{"compound": "methylated amorphous SiO₂ with 2.8 × 10¹⁴ Si-CH₃/cm² and 1.4 × 10¹⁴ OH/cm² (SiOCH model)", "system": "reaction [C2H3O2]* + CoCp(CO)2 → [C2H3O2]Co(C5H5)(CO)* + CO (CoCp(CO)2 = dicarbonyl(cyclopentadienyl)cobalt) at a full inhibitor layer of acetic acid (bound by AcOH + OH* → C2H3O2* + H2O; 0.7 per nm²), 1.45 nm² periodic slab model", "method": "optB88-vdW//r2SCAN+rVV10", "remark": "not checked against measurements; one patch of a glass that a learned potential made; the slab may have a lower form", "apparent barrier (transition state vs. separated reactants) [eV]": 1.31, "ΔE‡ (from the adsorbed state) [eV]": 2.24, "E(adsorbed products) − E(separated reactants) [eV]": 0.91, "energy of the separated products relative to the separated reactants [eV]": 1.19}
{"compound": "hydroxylated monoclinic HfO2(-111), with 2.3 terminal OH and 2.3 bridging OH per nm²", "system": "reaction O-H* + MoO2Cl2 → O-MoO2Cl* + HCl at a full inhibitor layer of (dimethylamino)trimethylsilane (bound by SiMe3(NMe2) + H* → SiC3H9* + C2H7N; 3.1 per nm²), less one molecule per cell,, 1.31 nm² cell", "method": "ωB97M-V//r2SCAN+rVV10", "remark": "not checked against measurements; a lower path may exist; the reference layer relaxed to a lower form; the top may be a constrained point on the way into the layer", "apparent barrier (transition state vs. separated reactants) [eV]": -0.26, "ΔE‡ shift of the TS level by the inhibitor (inhibited − uninhibited, best site on each) [eV]": 1.47}
{"compound": "clean (111) surface of copper", "system": "bis(cyclopentadienyl)nickel adsorbed on a full inhibitor layer of aniline (bound by aniline → C6H6N* + ½ H2; 5.4 per nm²), 1.48 nm² periodic slab model", "method": "r2SCAN+rVV10", "remark": "not checked against measurements", "ΔE_ads for the molecularly adsorbed state (negative = stable) [eV]": -0.41}
{"compound": "bare TiN(100)", "system": "reaction RuCpEt(CO)2 → Ru(C5H5)Et(CO)* + CO* (RuCpEt(CO)2 = dicarbonyl(cyclopentadienyl)(ethyl)ruthenium) at a full inhibitor layer of acetylacetone (enol) (bound by Hacac → C5H7O2* + ½ H2; 3.4 per nm²), 1.78 nm² cell", "method": "rev-vdW-DF2//r2SCAN+rVV10", "remark": "not checked against measurements; from a constrained structure, not a true saddle; its electronic state is in doubt", "ΔE‡ (from the adsorbed state) [eV]": 4.33}